Simulation summary

CoZnGa4 (Ibam)
functional: r²SCAN
interband ε2 (0.5 eV): 41
interband ε2 (0.75 eV): 47
interband ε2 (1 eV): 46
interband ε2 (1.25 eV): 36
interband ε2 (1.5 eV): 36
interband ε2 (2 eV): 25

tetragonal LaY3Mg2 (P4/mmm, #123)
functional: r²SCAN
interband ε2 (0.5 eV): 74
interband ε2 (0.75 eV): 48
interband ε2 (1 eV): 32
interband ε2 (1.25 eV): 23
interband ε2 (1.5 eV): 19
interband ε2 (2 eV): 18